Calculated properties

With PBEsol, we obtain for monoclinic thallium potassium indium oxide (TlKIn₂O₂) (Cm, monoclinic) a density of electronic states g(E) within roughly 0.2 eV on either side of the Fermi level of 0.131 states/eV per atom.
With PBEsol, we obtain for rhombohedral intermetallic Sc₄CoCu₂Ga (R3̄m, rhombohedral) a density of electronic states g(E) within roughly 0.2 eV on either side of the Fermi level of 0.623 states/eV per atom.
Calculations on monoclinic La₄ScSbSe₂ (P2/m, monoclinic) with r2SCAN yield a density of electronic states g(E) within roughly 0.2 eV on either side of the Fermi level of 0.917 states/eV per atom, a G_VRH of 20.35 GPa, a Young's modulus E in the Hill approximation of 53.84 GPa, a Poisson's ratio (Voigt–Reuss–Hill average) of 0.323, a longitudinal acoustic velocity (polycrystalline average) of 3.650 km s⁻¹ and a transverse acoustic velocity v_T in polycrystalline form of 1.867 km s⁻¹.
With r²SCAN+SOC, we obtain for tetragonal titanium tantalum carbide (Ti₄TaC₅) (I4/m, tetragonal) (at 10 GPa) a density of electronic states g(E) within roughly 0.2 eV on either side of the Fermi level of 0.194 states/eV per atom.
Calculations on orthorhombic barium ruthenium germanide (BaRu₂Ge₂) (Fddd, orthorhombic) (at 1.5 GPa) with BEEF-vdW yield a density of electronic states g(E) within roughly 0.2 eV on either side of the Fermi level of 0.299 states/eV per atom.
With PBEsol, we obtain for tetragonal barium platinum phosphide (BaPt₂P) (I4₁/amd, tetragonal) a density of electronic states g(E) within roughly 0.2 eV on either side of the Fermi level of 0.355 states/eV per atom, a G_VRH of 21.41 GPa, a Young's modulus E in the Hill approximation of 59.73 GPa, a single-crystal elastic constant C11 of 151.6 GPa, a single-crystal elastic constant C12 of 35.88 GPa and a single-crystal elastic constant C13 of 71.82 GPa.
Calculations on hexagonal intermetallic MgYCu₂ (P6₃/mmc, hexagonal) (at 20 GPa) with LDA (VWN) yield a density of electronic states g(E) within roughly 0.2 eV on either side of the Fermi level of 0.695 states/eV per atom.
Calculations on HfV3 (P4/nmm) with r2SCAN yield a density of electronic states g(E) within roughly 0.2 eV on either side of the Fermi level of 1.458 states/eV per atom.
With r2SCAN, we obtain for rhombohedral Si₃Ge₆C (R3m, rhombohedral) (-1% uniaxial strain along [0001]) a density of electronic states g(E) within roughly 0.2 eV on either side of the Fermi level of 0.053 states/eV per atom, a strain energy E_s of 1.266 meV per atom and an applied uniaxial stress (σ > 0 for tension) of -1.972 GPa.
With optB88-vdW, we obtain for rhombohedral intermetallic Ta₂W₃Ti₂ (R3̄m, rhombohedral) a density of electronic states g(E) within roughly 0.2 eV on either side of the Fermi level of 1.218 states/eV per atom.
With r2SCAN, we obtain for monoclinic intermetallic Nb₂TaV₂Al (C2/m, monoclinic) (+1.5% shear strain between [001] and [010]) a density of electronic states g(E) within roughly 0.2 eV on either side of the Fermi level of 0.920 states/eV per atom, a strain energy E_s of 0.798 meV per atom and a shearing stress (τ) of 1.059 GPa.
Calculations on tetragonal intermetallic Sc₅Mn₄Cu (P4/mmm, tetragonal) with PBEsol+SOC yield a density of electronic states g(E) within roughly 0.2 eV on either side of the Fermi level of 1.318 states/eV per atom, a max. atomic spin moment m_s of 2.239 μ_B and a maximum absolute site-resolved orbital moment m_orb of 0.023 μ_B.
Calculations on orthorhombic zirconium niobium titanium germanide (Zr₃NbTi₂Ge₄) (Amm2, orthorhombic) (-1.6% biaxial strain in the (100) plane) with r²SCAN-L yield a density of electronic states g(E) within roughly 0.2 eV on either side of the Fermi level of 0.830 states/eV per atom.
With PBEsol, we obtain for monoclinic intermetallic Y₃Co₂Sn₃ (C2/m, monoclinic) (-1.5% biaxial strain in the (001) plane) a density of electronic states g(E) within roughly 0.2 eV on either side of the Fermi level of 0.666 states/eV per atom, a strain energy E_s of 5.775 meV per atom and an average in-plane stress (σ_xx + σ_yy)/2 (tensile > 0) of -2.835 GPa.
With HSEsol+SOC, we obtain for tetragonal nickel phosphide (Ni₃P₂) (P4̄m2, tetragonal) (on the lattice of Rh3P2) a density of electronic states g(E) within roughly 0.2 eV on either side of the Fermi level of 0.456 states/eV per atom.
Calculations on tetragonal potassium hafnium tantalum oxide (K₂HfTaO₆) (P4/mmm, tetragonal) with vdW-DF-C09 yield a density of electronic states g(E) within roughly 0.2 eV on either side of the Fermi level of 0.521 states/eV per atom.